First-principles data

Formula & Symmetry & System & Functional & Result & measured \\
\hline
cubic Li$_2$S(111)/cubic C(110) interface & - & - & r²SCAN+rVV10 & smallest cross-interface atomic separation 2.30 Å & - \\
chalcopyrite CaGeN$_2$ & - & partner: Ag(111), face: (1 0 1) & a learned potential, on a structure that it relaxed and DFT didn't & adhesion work with the silver (111) surface predicted by a machine-learned interatomic potential on its own optimized geometry, without DFT optimization 0.97 J/m^2; wetting ratio with Ag(111) from a machine-learned potential (structure relaxed with that potential, not with DFT) 0.40; MLIP interfacial energy with Ag(111) (MLIP-relaxed geometry, no DFT relaxation) 2.06 J/m^2 & - \\
B$_6$P & R-3m, #166 & - & r²SCAN+rVV10 & formation enthalpy -0.33 eV per atom & formation enthalpy = -129.7 kJ/mol, or -0.19204 eV/atom (298 K, from white phosphorus; uncertainty up to 25 kcal/mol; assumed Debye temperature used, vapour equilibrium) \\
Ta6AuIn & P4/mmm & - & r²SCAN & formation enthalpy -0.02 eV per atom & - \\
perovskite KTaO$_3$(110)/orthorhombic V$_2$MoO$_8$(010) interface & - & - & r²SCAN+rVV10 & smallest cross-interface atomic separation 1.76 Å; interface dipole -1.23 eV & - \\
CsRbK2Ge9 & I4mm & - & r²SCANh & net spin moment 0.00 μB per atom & - \\
CuSn$_2$Zr$_6$ & P-62m, #189 & - & r²SCAN+rVV10 & theoretical density 7.24 g/cm³; energy relative to competing phases 13 meV per atom; E$_{coh}$ 5.64 eV per atom; total DOS at the Fermi energy 0.85 per eV per atom & - \\
C$_3$Ga$_3$Lu$_2$Nb$_4$ & Cmcm, #63 & - & r²SCAN & volume per atom 15.5 Å3/atom & - \\